[r2SCAN meta-GGA] hexagonal LaRhSn (space group P-62m): ħω_p = 2.7 eV, r.m.s. band velocity at the Fermi level = 0.25 ×10⁶ m/s, logarithmic average phonon frequency ω_log = 11 meV, root-mean-square phonon energy ħω_2 weighted by electron–phonon coupling = 12 meV, Eliashberg function moment 2∫ω α²F(ω) dω = 140 meV², phonon energy ħω where cumulative λ(ω) reaches λ/2 = 11 meV
[r2SCAN meta-GGA] BaPdRuO6 (space group P312) (remark: has imaginary modes): most negative phonon frequency = -117 cm-1